DFT results

| compound | system | method | remark | result |
|---|---|---|---|---|
| amorphous indium gallium zinc oxide with an atomic ratio of In:Ga:Zn = 2:1:2 | Zn atom (bonded to 4 O at 1.91 to 2.02 Å) (the 2nd highest in coupling of 3 such), defect-free, quenched sample 6 | HSE06 on r2SCAN geometries | such values missed their lab check; a learned potential made the glass | nuclear quadrupole coupling constant C_Q of ⁶⁷Zn 15.9 MHz |
| Ga on As's site near the interface of Al2O3 on cation-terminated In0.5Ga0.5As(001) | 2.6 Å into the In0.5Ga0.5As from interface 1, the upper cation-terminated (001) face of In0.5Ga0.5As against Al2O3, at a site bonded to 2 Ga + 2 In | r²SCAN | one site in one model; one charge is only metastable; includes a wider rearrangement of the stack; not converged with the cell's size; the same calculation in HSE06 missed its lab check | thermodynamic charge transition level ε(0/-1) referenced to the In0.5Ga0.5As valence band maximum 0.85 eV; thermodynamic charge transition level ε(0/-2) referenced to the In0.5Ga0.5As valence band maximum 0.79 eV |
| diamond (C) | defect pair of a Si substitutional and a Be substitutional, in its lowest form at each charge | r²SCAN | - | lowest diagonal component of the elastic dipole tensor in its principal axes, for charge state -1 and a Fermi level at the valence band edge (positive if it swells the crystal) 19.1 eV; P2 (principal elastic dipole components ordered P1 ≤ P2 ≤ P3, positive = expansive), q = -1, EF = E_VBM 39.2 eV; most positive principal value of the elastic dipole tensor for charge state -1, Fermi level pinned at the VBM (positive for an expansive defect) 39.2 eV |
| gas-phase reaction Hf(CH3O)3Cp + SiH(OSiH3)3 → HfH(CH3O)3 + Si(OSiH3)3(cyclo[CHCHCHCHCH]) | second reactant: a molecular model of a hydride; surface modeled: silica | ωB97M-V//ωB97X-D3(BJ) | not checked against measurements; the saddle lies below the separated products; another of the model's groups binds in the highest saddle, which may lie too low | H(TS) − H(separated reactants) at 298 K on the singlet (S = 0) surface 95.5 kJ mol⁻¹ |
| a single W adatom at a B step (with a triangular microfacet) of Pd(111) | - | r2SCAN+rVV10 | this method missed its lab check on metal adatoms; the adatom is metastable, as it's lower once it enters or rearranges the surface; the slab's magnetism may be an artefact | adatom binding energy at the foot of the step, relative to the free atom (negative if bound) -6.833 eV |
| amorphous Ta2O5 with 4.7 OH per nm² | reaction O-H* + AlCl3 → O-AlCl2* + HCl (first ligand exchange), 1.27 nm² cell | transition-state theory on HSE06-D3(BJ)//r2SCAN+rVV10 | r2SCAN+rVV10 missed its lab check on barriers; a higher saddle may lie on the way; one patch of a glass that a learned potential made; other bonds change too | common logarithm of the rate constant in s⁻¹ for the adsorbed reactant to cross the barrier at 100 °C -2.1; common logarithm of the rate constant in s⁻¹ for the adsorbed reactant to cross the barrier at 200 °C 1.1; common logarithm of the rate constant in s⁻¹ for the adsorbed reactant to cross the barrier at 300 °C 3.2; common logarithm of the rate constant in s⁻¹ for the adsorbed reactant to cross the barrier at 400 °C 4.7 |
| a-In-Zn-O (cation ratio In:Zn = 5:1) | In atom (bonded to 4 O and 1 H; to 4 O without the defect; 2.01 Å from the defect) at interstitial H (charge -1; as H on metal; nearest metals Zn at 1.8 Å, In at 2.0 Å, In at 3.3 Å, In at 3.3 Å and In at 3.4 Å) | r²SCAN | such values missed their lab check, which had only other elements; a learned potential made the glass; usually not the lowest form at this charge | C_Q(¹¹⁵In) -210 MHz; EFG asymmetry parameter η 0.23 |
| the reaction AlH3(N(CH3)3)* → AlH2(N(CH3)3)* + H* on Al-terminated γ-TiAl(110) precovered with 6.6 I per nm² | 1.37 nm² cell | harmonic transition-state theory on RPBE//rev-vdW-DF2 | the layer rearranges into a higher form than its reference, and a lower one may exist; it may split as it lands; the surface itself rearranges; may include a further rebuilding of the surface; no saddle was found on the path; may be too fast, as any rise to the separated fragments isn't counted; the reactant is unbound in this method, so this means little | log10 of the rate constant of the forward reaction in s⁻¹ at 200 °C 12.9; log10 of the rate constant of the forward reaction in s⁻¹ at 300 °C 12.9; log10 of the rate constant of the forward reaction in s⁻¹ at 400 °C 13.0 |
| silicon (001)-2x1 passivated with chlorine except at the sites involved | reaction B(CH3)3(g) → B(CH3)2* + CH3* (dissociative adsorption) at the two atoms of one dimer (bare Si and bare Si), 2.36 nm² cell | transition-state theory on r2SCAN+rVV10 | this method missed its lab check on barriers | log10 of the gas-surface reaction rate per available site (s⁻¹) at a reactant partial pressure of 1 Torr and 400 °C 2.4; log10 of the gas-surface reaction rate per available site (s⁻¹) at a reactant partial pressure of 1 Torr and 600 °C 2.2; log10 of the gas-surface reaction rate per available site (s⁻¹) at a reactant partial pressure of 1 Torr and 800 °C 2.0; log10 of the gas-surface reaction rate per available site (s⁻¹) at a reactant partial pressure of 1 Torr and 1000 °C 2.0; lg(k/s⁻¹) for passage over the barrier from the adsorbed state at 400 °C 9.9; lg(k/s⁻¹) for passage over the barrier from the adsorbed state at 600 °C 10.1 |
| the reaction SiH2Cl2* → SiH2Cl* + Cl* on Ni-terminated δ-Ni2Si(100) (axes b < a < c) precovered with 5.7 CO per nm² | 1.05 nm² cell | RPBE//rev-vdW-DF2 | the barrier may be too high, as the path starts above the reactants' lowest state; the saddle has no imaginary mode on a rigid slab; the layer rearranges into a higher form than its reference, and a lower one may exist; the barrier may be too low, as DFT didn't follow the whole path | transition-state energy relative to the gas-phase reactant 1.04 eV; transition-state destabilization relative to the clean surface, both energies referenced to the gas (positive = less stable) 1.37 eV |
| aniline adsorbed on chlorinated α-Al2O3(0001), with 5.1 terminal Cl and 5.1 bridging OH per nm² | coverage 0.73 per nm², reacted: C6H8N (with H from the surface, unbound) | HSE06-D3//r2SCAN+rVV10 | not checked against measurements; other products may be lower | ΔE_ads, reactive, from the gas phase (exothermic < 0) -1.77 eV |
| L1₂ Al3Sc Σ11 (113)[1-10] symmetric tilt grain boundary with Mo replacing Al | 0.9 solute atoms per nm² | PBEsol + Landauer transport | the same calculation in r2SCAN missed its lab check on pure metals' clean boundaries; may not be converged | impurity-induced excess boundary resistance (resistance × area) -0.060 fΩ m²; RA product 1.66 fΩ m²; mean reflection coefficient for electrons 48.8 %; area-normalised Landauer conductance, G/A 0.2943 ×10¹⁵ S/m² |